First-principles data

According to PET-OMat-S (machine-learned potential), LaYMo2B2N2 [P4mm] has a compression modulus of 170 GPa.
According to SevenNet-l3i5+D3(BJ) (machine-learned potential), LiHfNO [Pmmn] (remark: doubtful: the cell is unstable against strain in DFT) has a compression modulus of 132 GPa.
According to DFT-r2SCAN, HfSn3O8 [C2/m] has a compression modulus of 214 GPa.
According to DFT-PBEsol, Rb2AuBr [Fm-3m] has a compression modulus of 16 GPa.
At the PET-OMat-S (machine-learned potential) level, TiFe2Pb [Fm-3m] shows a compression modulus of 152 GPa.
At the DFT-r2SCAN level, Ta3Cr [P4/mmm] (remark: doubtful: a missing or small moment may come from starting with too little spin, or none) shows a compression modulus of 211 GPa.
At the DFT-PBEsol level, MoPt2Ag [P4/mmm] shows a compression modulus of 224 GPa.
At the DFT-PBEsol level, AgInGa4S4Se4 [P-42m] shows a compression modulus of 40 GPa.
According to DFT-PBEsol, NbAu4 [I4/m] has a compression modulus of 190 GPa.
At the Stillinger-Weber (force field) level, CdZn4S3Te2 [Imm2] shows a compression modulus of 80 GPa.
According to PET-MAD-S 1.6 (machine-learned potential), Y2PTe [R-3m] has a compression modulus of 60 GPa.
According to SevenNet-0+D3(BJ) (machine-learned potential), SrZnAl2O5 [C2] has a compression modulus of 98 GPa.
At the SevenNet-l3i5 (machine-learned potential) level, Si5C3Sn2 [Imm2] shows a compression modulus of 58 GPa.
According to DFT-PBEsol, BaSrSn [F-43m] has a compression modulus of 24 GPa.
At the PET-OMat-S (machine-learned potential) level, MgLaNi2Ga2 [P-3m1] shows a compression modulus of 81 GPa.
At the BEEF-vdW level, In4Sb3P [Cm] shows a compression modulus of 37 GPa.
According to PET-OMAD-S (machine-learned potential), ZrAuGa [F-43m] has a compression modulus of 137 GPa.
According to DFT-HSE06, Na2Ag2Al [Immm] has a compression modulus of 29 GPa.
According to DFT-PBEsol, RbCsI2S6 [Pm] has a compression modulus of 14 GPa.
According to DFT-PBEsol, BeZn2HgTe4 [P-42m] has a compression modulus of 50 GPa.
According to PET-OMat-S (machine-learned potential), Pt7Ni [Fm-3m] has a compression modulus of 222 GPa.
At the DFT-PBEsol level, Ga3AlN2P2 [P3m1] shows a compression modulus of 111 GPa.
At the DFT-r2SCAN level, CsInSe [Cmcm] shows a compression modulus of 22 GPa.
At the DFT-PBEsol level, La2Zn3Cd [P-6m2] shows a compression modulus of 55 GPa.
According to DFT-PBEsol, Ba4CaTe5 [R-3m] has a compression modulus of 34 GPa.
According to DFT-PBEsol, Y3AlO [Pm-3m] has a compression modulus of 92 GPa.
According to PET-OMAD-S (machine-learned potential), GaVO4 [I-4] has a compression modulus of 10 GPa.
At the DFT-PBEsol level, Hf4Ga3Si5 [Cm] shows a compression modulus of 132 GPa.
At the rigid-ion Morse (force field) level, Mg2ZrO4 [Imma] shows a compression modulus of 145 GPa.
According to PET-OMat-S (machine-learned potential), Cd3Mg3S2Se4 [P3m1] has a compression modulus of 47 GPa.
At the N12 level, SrTiIrIn [F-43m] (remark: doubtful: the cell is unstable against strain in DFT) shows a compression modulus of 104 GPa.
At the DFT-PBEsol level, MgZrNi2 [Amm2] shows a compression modulus of 110 GPa.